Hf₂SSe₃ [Pm, No. 6] by r2SCAN+D3(BJ) → a-axis length 6.139 Å, unit cell dimension b 3.715 Å, unit-cell parameter c 6.425 Å, ρ 7.094 g/cm³, mean nearest-neighbour distance 2.597 Å, lattice angle β of the conventional cell 90.14 °
Hf₂CN [P3̄m1, No. 164], (101̄0)-oriented surface, slab thickness = 5.5 Å by GGA-PBEsol → work function 3.5 eV
ScIn3O6 [R3] by GGA-PBE (remark: doubtful) → m_h* (harmonic average over directions) 2.189 m_e
AlGaP₂ [Pmn2₁, No. 31], neutral Ga vacancy (VGa), 32 atoms/cell by GGA-PBE (remark: doubtful: the moment doesn't fit the electron count, so bands are partly filled on this k-mesh) → total magnetization of the cell 1.889 Bohr magnetons, largest on-site spin moment 0.199 Bohr magnetons
MgSiO3 [C2/m], N substituting for O (site 2 of 3), 1 in 18 by revPBE → total magnetization of the cell 1 Bohr magnetons, largest on-site spin moment 0.674 Bohr magnetons
CuCo [C2/m, No. 12] by PET-OMat-S (machine-learned potential) → atomic volume 11 Å³/atom
CdTeMoO₆ [P4̄2₁m, No. 113] by HSE06@PBE → theoretical direct band gap 4.650 eV [experimental value: band gap = 3.59 eV (tetragonal)]
MoTiTe₄ [P6̄m2, No. 187] by vdW-DF-C09 → DOS within ~0.4 eV of E_F 0.400 states/eV per atom
Si2CGe [P3m1], (11-20) surface, 3.4 Å film by GGA-PBE (remark: doubtful: the gap is so narrow that the bands may be crossed or inverted) → theoretical direct band gap 0.018 eV
AuInGa [F-43m], Al substituting for In, 1 in 8 by GGA-PBEsol → energy of substitution -0.3 eV
KSbO₂ [C2/c, No. 15], (001)-oriented surface, slab thickness = 4.6 Å by LAK (remark: doubtful: it includes the strain energy of another functional's geometry) → surface energy σ 0.3 J m⁻²
NbTaY₂O₈ [C2, No. 5], neutral H in an interstitial position (Hᵢ), 24 atoms/cell by AM05 → total magnetization of the cell 1 Bohr magnetons, largest on-site spin moment 0.331 Bohr magnetons